Calculated properties

When La2O2(CN2) (P63/mmc, No. 194) is calculated with DFT-r2SCAN, the energy offset between the first and second valence bands is 0.00 eV. We ran r2SCAN+rVV10 on ZnTe (F-43m, No. 216) and found that its energy offset between the first and second valence bands is 0.00 eV. We ran r2SCAN+rVV10 on C8H15F3N4O4 (P21, No. 4) and found that its energy offset between the first and second valence bands is 0.00 eV. When BaSr2Al2P4 (C2/m, No. 12) is calculated with r2SCAN+rVV10, the energy offset between the first and second valence bands is 0.36 eV.